DFT results

With r2SCAN, we obtain for InPSr (space group P3m1) a theoretical smallest direct gap of 0.890 eV.
With HSE12, we obtain for Al4AsP2Sb (space group Amm2) (biaxially strained by -0.75% in the (001) plane) a theoretical smallest direct gap of 1.454 eV.